formula	symmetry	case	method	remark	result
RbTlPb2Cl6	R3	-	TASK	-	average electron effective mass 0.89 m₀
tetragonal SiS2	I-42d	+0.8% biaxial strain in the (001) plane	r2SCAN meta-GGA	-	min. optical phonon freq. at Γ (imag. as negative) 123.6 cm-1; average κL at 300 K 14.95 W/(m K); κph(300 K) perpendicular to the c axis 13.70 W/(m K); c-axis κ_lat at 300 K 17.46 W/(m K); directionally averaged lattice thermal conductivity at 300 K without isotope scattering 15.23 W/(m K)
Rb2NaTiOF5	No. 107	-	DFT (PBEsol)	-	mean atomic volume 15.2 Å³/atom
InGa2BP4	No. 6	on the lattice of InGa2BAs4	r2SCAN meta-GGA	without LO-TO splitting	ω_max(Γ) 546 cm-1